First-principles data

monoclinic Ba$_{2}$BiTaO$_{6}$ / SevenNet-0+D3(BJ) (machine-learned potential) / total-energy difference E − E_Fm-3m -15.42 meV/atom